DFT results

We ran RPBE ΔSCF on r2SCAN+rVV10 geometries on a surface Co atom (bonded to 9 Co, and to C and 2 Co of the adsorbate; 0.1 Å above the adsorbate-free surface's top heavy atom) beside the adsorbed product of the step CCTBA → CO* + C11H10Co2O5* (CCTBA dissociates at its Co-C bond) on adsorbate-free Co (0001) facet (surface concentration Γ = 1.19 nm⁻²) (remark: its lab check passed, but had no case like this; its calibration, in a metal, may not carry over; the product may have lower forms; about the mean of a spin-split line) and found that its E_B(Co 2p3/2) (E_F = 0, calibrated to one experimental line) is 778.23 eV.